Compound & Symmetry & Theory & Formation energy [eV per atom] \\
\hline
Er$_{2}$O$_{2}$(CN$_{2}$) & P$\bar{3}$m1 & optB86b-vdW & -2.4 \\
Bi$_{6}$CoO$_{12}$ & P$\bar{1}$ & r2SCAN & -1.1 \\
V$_{2}$Se$_{3}$ & C2/m & r2SCAN+rVV10 & -0.9 \\
HoO(NO$_{3}$) & Aem2 & rev-vdW-DF2 & -1.8 \\
A15 Mo$_{3}$Ir & - & r2SCAN & -0.1 \\
PrSn$_{2}$ & Cmmm & r2SCAN & -0.6 \\
Sr$_{5}$Mn$_{5}$O$_{13}$ & P4/m & r2SCAN & -2.6 \\
Y$_{3}$In$_{5}$O$_{12}$ & Ia$\bar{3}$d & r2SCANh & -2.5 \\
Ag$_{3}$FeV$_{2}$O$_{8}$ & C2/c & r2SCAN+U & -1.6 \\
Zr$_{3}$N & R$\bar{3}$c & r2SCAN & -1.0 \\
CdZn4Te5 & I-4 & r2SCAN & -0.6 \\
InAg₂Tm & Fm-3m & r2SCAN & -0.4 \\